Calculated properties

formula  symmetry  system  method  calculated band gap [eV]
AgIrO₆Pd₂  R3  same cell size and shape as IrNi₂AgO₆  LDA+U  0.00
Al₈CN₄S₂Si  Amm2  uniaxial [100] strain of -4.5%, laterally clamped  HSE06  0.00